crystal; case; theory; remark; shortest distance from the molecule's C to the surface's Si [Å]; net QTAIM (Bader) charge of the adsorbed species [e]
methylated amorphous SiO2 with 2.8 Si-CH3/nm² and 1.4 OH/nm² (model of SiOCH); 1,3-diisopropylimidazol-2-ylidene adsorbed, 1.45 nm² cell; r2SCAN+rVV10; "one patch of a glass that a learned potential made; the slab may have a lower form"; 1.98; 0.09